Simulation summary

| compound | method | remark | migration barrier of the Ti_Mo–V_Mo complex in the [310] direction [eV] | migration barrier of the Ti_Mo–V_Mo complex in the [-130] direction [eV] | E_m(Ti_i) along [310], interstitial or interstitialcy [eV] | E_m(Ti_i) along [-130], interstitial or interstitialcy [eV] |
|---|---|---|---|---|---|---|
| Ti diffusion along the Σ5 (001) twist grain boundary in bcc Mo | DFT-r2SCAN | this method missed its lab check | 1.24 | 1.24 | 1.32 | 1.32 |